atomic sulfur occupying a subsurface interstice of aluminum/rhodium-terminated RhAl(110), S in its lowest-energy position at 2.15–4.3 Å depth, 1.3 atoms nm⁻² by rev-vdW-DF2 (remark: metastable, as a structure with a displaced host atom lies lower) -> lowest of the three vibrational frequencies of S (host atoms fixed) 298 cm^-1, second lowest of the three S normal-mode frequencies in a rigid host 389 cm^-1, frequency ν of the stiffest of the three localized S modes with the host held fixed 436 cm^-1
S_ad on the (100) face of Pd, lowest-energy site at a coverage of 1.6 S/nm² by rev-vdW-DF2 -> lowest of the three vibrational frequencies of S (host atoms fixed) 249 cm^-1, second lowest of the three S normal-mode frequencies in a rigid host 253 cm^-1, frequency ν of the stiffest of the three localized S modes with the host held fixed 256 cm^-1